First-principles data

We ran MACE-MPA-0 (machine-learned potential) on tetragonal SrZrPd2 (#123) and found that its minimum optical phonon frequency ω_min at the Γ point (imaginary modes negative) is 69.97 cm^-1. We ran r2SCAN+rVV10 on hexagonal RuCo3 (#187) and found that its DOS within ~0.4 eV of E_F is 0.984 states/eV per atom, its spin polarization near the Fermi level is -31.15 % and its maximum local spin moment is 1.923 μB.